Calculated properties

- Ni2GaGe2 (Pmmn): r2SCAN ⟨q_Bader⟩(Ni) -0.29 e, ⟨q_Bader⟩(Ga) 0.43 e, ⟨q_Bader⟩(Ge) 0.08 e
- NaBaAgGeS4 (I-4): r2SCAN ⟨q_Bader⟩(Na) 0.85 e, ⟨q_Bader⟩(Ag) 0.39 e, ⟨q_Bader⟩(Ba) 1.53 e, ⟨q_Bader⟩(Ge) 1.44 e, ⟨q_Bader⟩(S) -1.05 e
- La3Zn8Ga3 (C2/m): r2SCAN ⟨q_Bader⟩(La) 1.40 e, ⟨q_Bader⟩(Zn) -0.31 e, ⟨q_Bader⟩(Ga) -0.58 e
- CoMn5Se12 (C2/m): r2SCAN+rVV10 ⟨q_Bader⟩(Co) 0.60 e, ⟨q_Bader⟩(Mn) 1.14 e, ⟨q_Bader⟩(Se) -0.52 e
- ZrCu (No. 8): r2SCAN ⟨q_Bader⟩(Zr) 1.24 e, ⟨q_Bader⟩(Cu) -1.24 e
- HfCoSi (No. 129): r2SCAN ⟨q_Bader⟩(Hf) 1.50 e, ⟨q_Bader⟩(Co) -0.61 e, ⟨q_Bader⟩(Si) -0.89 e
- Sc4Co3Pd (No. 123): r2SCAN ⟨q_Bader⟩(Sc) 1.47 e, ⟨q_Bader⟩(Co) -1.37 e, ⟨q_Bader⟩(Pd) -1.77 e
- BaCo(PO4)2 (No. 12): r2SCAN+U ⟨q_Bader⟩(Ba) 1.71 e, ⟨q_Bader⟩(Co) 1.81 e, ⟨q_Bader⟩(P) 3.87 e, ⟨q_Bader⟩(O) -1.41 e
- Mg2NiSn2 (No. 12): r2SCAN ⟨q_Bader⟩(Mg) 1.55 e, ⟨q_Bader⟩(Ni) -1.22 e, ⟨q_Bader⟩(Sn) -0.94 e
- NH4(HF)4F (I41/a): r2SCAN+rVV10 ⟨q_Bader⟩(N) -1.15 e, ⟨q_Bader⟩(H) 0.63 e, ⟨q_Bader⟩(F) -0.78 e
- Ti4ZnGeN2 (No. 187): r2SCAN ⟨q_Bader⟩(Ti) 1.46 e, ⟨q_Bader⟩(Zn) -0.95 e, ⟨q_Bader⟩(Ge) -1.08 e, ⟨q_Bader⟩(N) -1.91 e
- MoFeSn (No. 216): r2SCAN ⟨q_Bader⟩(Mo) 0.53 e, ⟨q_Bader⟩(Fe) -0.60 e, ⟨q_Bader⟩(Sn) 0.07 e
- AgAuZn3 (No. 63): r2SCAN ⟨q_Bader⟩(Ag) -0.04 e, ⟨q_Bader⟩(Au) -0.78 e, ⟨q_Bader⟩(Zn) 0.28 e
- RaSr4Cl10 (R-3m): r2SCAN+rVV10 ⟨q_Bader⟩(Ra) 1.65 e, ⟨q_Bader⟩(Sr) 1.66 e, ⟨q_Bader⟩(Cl) -0.83 e
- NaTl2CaBr5 (Cmc21): r2SCAN+rVV10 ⟨q_Bader⟩(Na) 0.86 e, ⟨q_Bader⟩(Tl) 0.70 e, ⟨q_Bader⟩(Ca) 1.57 e, ⟨q_Bader⟩(Br) -0.76 e
- RbAgBaI4 (No. 11): r2SCAN+rVV10 ⟨q_Bader⟩(Rb) 0.84 e, ⟨q_Bader⟩(Ag) 0.26 e, ⟨q_Bader⟩(Ba) 1.52 e, ⟨q_Bader⟩(I) -0.66 e
- K2MgHfS4 (P2/m): r2SCAN ⟨q_Bader⟩(K) 0.80 e, ⟨q_Bader⟩(Mg) 1.71 e, ⟨q_Bader⟩(Hf) 2.30 e, ⟨q_Bader⟩(S) -1.40 e
- Rb3Sr3IrO8 (No. 166): r2SCAN ⟨q_Bader⟩(Rb) 0.83 e, ⟨q_Bader⟩(Sr) 1.58 e, ⟨q_Bader⟩(Ir) 2.33 e, ⟨q_Bader⟩(O) -1.19 e
- CaNiCuP2 (No. 119): r2SCAN ⟨q_Bader⟩(Ca) 1.38 e, ⟨q_Bader⟩(Ni) 0.00 e, ⟨q_Bader⟩(Cu) 0.18 e, ⟨q_Bader⟩(P) -0.79 e
- Ir5CuZn6 (No. 65): r2SCAN ⟨q_Bader⟩(Ir) -0.70 e, ⟨q_Bader⟩(Cu) 0.12 e, ⟨q_Bader⟩(Zn) 0.56 e
- potassium tetraiodopalladate (No. 139): r2SCAN+rVV10 ⟨q_Bader⟩(K) 0.84 e, ⟨q_Bader⟩(Pd) 0.17 e, ⟨q_Bader⟩(I) -0.46 e
- Cd2FeSbO6 (No. 146): r2SCAN+U ⟨q_Bader⟩(Cd) 1.34 e, ⟨q_Bader⟩(Fe) 1.93 e, ⟨q_Bader⟩(Sb) 3.02 e, ⟨q_Bader⟩(O) -1.27 e
- Y3Ru2Pt (No. 123): r2SCAN ⟨q_Bader⟩(Y) 1.58 e, ⟨q_Bader⟩(Ru) -1.56 e, ⟨q_Bader⟩(Pt) -1.64 e
- Ba2CeMg2Bi4 (C2/m): r2SCAN+rVV10 ⟨q_Bader⟩(Ba) 1.29 e, ⟨q_Bader⟩(Ce) 1.46 e, ⟨q_Bader⟩(Mg) 1.48 e, ⟨q_Bader⟩(Bi) -1.75 e
- Cs2KMg2I7 (No. 139): r2SCAN+rVV10 ⟨q_Bader⟩(Cs) 0.83 e, ⟨q_Bader⟩(K) 0.89 e, ⟨q_Bader⟩(Mg) 1.68 e, ⟨q_Bader⟩(I) -0.85 e
- π-gadolinium borate (No. 15): r2SCAN ⟨q_Bader⟩(Gd) 2.22 e, ⟨q_Bader⟩(B) 2.43 e, ⟨q_Bader⟩(O) -1.55 e
- BaMgF6 (No. 12): r2SCAN ⟨q_Bader⟩(Ba) 1.77 e, ⟨q_Bader⟩(Mg) 1.79 e, ⟨q_Bader⟩(F) -0.59 e
- Cs3BP2 (No. 15): r2SCAN+rVV10 ⟨q_Bader⟩(Cs) 0.74 e, ⟨q_Bader⟩(B) -1.12 e, ⟨q_Bader⟩(P) -0.56 e
- In2UCl6 (No. 14): r2SCAN+U ⟨q_Bader⟩(In) 0.83 e, ⟨q_Bader⟩(U) 2.42 e, ⟨q_Bader⟩(Cl) -0.68 e
- RbTl2TiI6 (P1): r2SCAN+U+rVV10 ⟨q_Bader⟩(Rb) 0.82 e, ⟨q_Bader⟩(Tl) 0.62 e, ⟨q_Bader⟩(Ti) 1.67 e, ⟨q_Bader⟩(I) -0.62 e
- BaSr2(BO3)2 (No. 12): r2SCAN ⟨q_Bader⟩(Ba) 1.61 e, ⟨q_Bader⟩(Sr) 1.64 e, ⟨q_Bader⟩(B) 2.39 e, ⟨q_Bader⟩(O) -1.61 e
- NaMoO(PO4) (C2/c): r2SCAN+U ⟨q_Bader⟩(Na) 0.90 e, ⟨q_Bader⟩(Mo) 2.42 e, ⟨q_Bader⟩(P) 3.88 e, ⟨q_Bader⟩(O) -1.44 e